[transition-state theory on rev-vdW-DF2//r2SCAN+rVV10] H-saturated 4H-SiC(0001), reaction CH4(g) + H* → CH3* + H2(g) (exchange with a surface group; the two bonds swap partners) at a surface Si atom, surface cell area 0.98 nm² (remark: not checked against measurements): log rate (base 10, s⁻¹ per free site) with the gas at 1 Torr as the initial state, at 1100 °C = -8.3, log rate (base 10, s⁻¹ per free site) with the gas at 1 Torr as the initial state, at 1350 °C = -6.4, log rate (base 10, s⁻¹ per free site) with the gas at 1 Torr as the initial state, at 1600 °C = -5.0
[transition-state theory on rev-vdW-DF2//r2SCAN+rVV10] H-passivated Si(111), reaction AsH3(g) + H* → AsH2* + H2(g) (exchange with a surface group; the two bonds swap partners) at a surface Si atom, 1.15 nm² surface cell (remark: not checked against measurements): lg(r/s⁻¹) per vacant site for reaction from the gas phase at 400 °C and 1 Torr = -9.3, lg(r/s⁻¹) per vacant site for reaction from the gas phase at 600 °C and 1 Torr = -6.3, lg(r/s⁻¹) per vacant site for reaction from the gas phase at 800 °C and 1 Torr = -4.4, lg(r/s⁻¹) per vacant site for reaction from the gas phase at 1000 °C and 1 Torr = -3.1
[transition-state theory on r2SCAN+rVV10] (100)-oriented Si0.5Ge0.5 with a 2×1 surface whose dimer atoms each carry one Cl, etch step (*Ge)2(*GeCl)SiCl + HCl(g) → (*Ge)(*GeCl)SiCl2 + *GeH (HCl breaking the Si-Ge back bond), at the silicon atom that originally has one 2.04 Å Si-Cl bond and 2.38, 2.39 and 2.46 Å Si-Ge bonds, losing the 2.38 Å bond, 1.22 nm² per cell (remark: this method missed its lab check on barriers; one random arrangement of the alloy): log10 of the rate of passage through the TS in s⁻¹ per free site from the gas-phase reactant at 1 Torr and 25 °C = -22.1, log10 of the rate of passage through the TS in s⁻¹ per free site from the gas-phase reactant at 1 Torr and 250 °C = -11.4, log10 of the rate of passage through the TS in s⁻¹ per free site from the gas-phase reactant at 1 Torr and 600 °C = -5.6, log10(k/s⁻¹) for barrier crossing from the adsorbed state at 25 °C = -15.9, log10(k/s⁻¹) for barrier crossing from the adsorbed state at 250 °C = -4.4
[transition-state theory on ωB97M-V//r2SCAN+rVV10] α-cristobalite SiO2(101) with 4.9 single silanols per nm², reaction O-Sn(NMe2)3* + NH2 → O-Sn(NMe2)2(NMeCH2)* + NH3 (hydrogen abstraction by a radical; following O-H* + Sn(NMe2)4 → O-Sn(NMe2)3* + HNMe2; the grafted Sn is bonded to one O of the surface), 1.63 nm² cell (remark: not checked against measurements; a lower path may exist; depends on whether the radical takes a hydrogen bond): log rate (base 10, s⁻¹ per free site) with the gas at 1 Torr as the initial state, at 100 °C = 1.3, log rate (base 10, s⁻¹ per free site) with the gas at 1 Torr as the initial state, at 200 °C = 1.7, log rate (base 10, s⁻¹ per free site) with the gas at 1 Torr as the initial state, at 300 °C = 2.0, log rate (base 10, s⁻¹ per free site) with the gas at 1 Torr as the initial state, at 400 °C = 2.2
[transition-state theory on rev-vdW-DF2//r2SCAN+rVV10] amorphous Si3N4 with 4.3 F and 4.3 NH per nm², etch step (*N)2SiF2 + COF2(g) → (*N)SiF3 + *N(COF) (COF2 breaking the Si-N back bond; once the site has reacted with 1 HF), at the Si that starts bonded to F at 1.58, F at 1.58, N at 1.72 and N at 1.74 Å, whose 1.72 Å bond breaks, 1.16 nm² cell (remark: r2SCAN+rVV10 missed its lab check on barriers; its edge-sharing tetrahedra may be unusually reactive; one patch of a glass that a learned potential made; one site of one small amorphous model; the surface is metastable, as it has a lower form): log10 of the rate of passage through the TS in s⁻¹ per free site from the gas-phase reactant at 1 Torr and 25 °C = -8.7, log10 of the rate of passage through the TS in s⁻¹ per free site from the gas-phase reactant at 1 Torr and 250 °C = -5.0, log10 of the rate of passage through the TS in s⁻¹ per free site from the gas-phase reactant at 1 Torr and 600 °C = -2.8, log10(k/s⁻¹) for barrier crossing from the adsorbed state at 25 °C = -3.5, log10(k/s⁻¹) for barrier crossing from the adsorbed state at 250 °C = 2.5, log10(k/s⁻¹) for barrier crossing from the adsorbed state at 600 °C = 5.7
[transition-state theory on rev-vdW-DF2//r2SCAN+rVV10] H-covered Ge(001)-2×1, reaction Ge2H6(g) + H* → GeH3* + GeH4(g) (exchange with a surface group; the molecule's Ge atom gives one of its own H atoms to the leaving group, and takes the surface's) at a surface Ge atom, 2.56 nm² cell (remark: not checked against measurements): log rate (base 10, s⁻¹ per free site) with the gas at 1 Torr as the initial state, at 300 °C = -6.8, log rate (base 10, s⁻¹ per free site) with the gas at 1 Torr as the initial state, at 400 °C = -5.3, log rate (base 10, s⁻¹ per free site) with the gas at 1 Torr as the initial state, at 500 °C = -4.1, log10(k/s⁻¹) from the adsorbed state at 300 °C = 1.7, log10(k/s⁻¹) from the adsorbed state at 400 °C = 3.5, log10(k/s⁻¹) from the adsorbed state at 500 °C = 4.9
[transition-state theory on RPBE//r2SCAN+rVV10] clean GaAs(111)B(2×2) slab, reaction Al(CH3)3(g) → Al(CH3)2* + CH3* (dissociative adsorption) at two atoms of one trimer (bare As and bare As), surface cell area 1.66 nm² (remark: r2SCAN+rVV10 missed its lab check on barriers): log rate (base 10, s⁻¹ per free site) with the gas at 1 Torr as the initial state, at 400 °C = -13.8, log rate (base 10, s⁻¹ per free site) with the gas at 1 Torr as the initial state, at 550 °C = -11.1, log rate (base 10, s⁻¹ per free site) with the gas at 1 Torr as the initial state, at 700 °C = -9.3
[transition-state theory on r2SCAN+rVV10] AlN(10-10) with adsorbed NH2 (one per top Al) and H (one per top N), reaction N-AlEt2* + H → N-AlEt* + C2H6 (ligand's removal by a hydrogen atom; following N-H* + AlEt3 → N-AlEt2* + C2H6; the grafted Al is bonded to one N and one NH2 of the surface), surface cell area 0.93 nm² (remark: not checked against measurements): log rate (base 10, s⁻¹ per free site) with the gas at 1 Torr as the initial state, at 100 °C = -2.0, log rate (base 10, s⁻¹ per free site) with the gas at 1 Torr as the initial state, at 200 °C = -0.5, log rate (base 10, s⁻¹ per free site) with the gas at 1 Torr as the initial state, at 300 °C = 0.5, log rate (base 10, s⁻¹ per free site) with the gas at 1 Torr as the initial state, at 400 °C = 1.2, log10(k/s⁻¹) from the adsorbed state at 100 °C = 3.0, log10(k/s⁻¹) from the adsorbed state at 200 °C = 5.0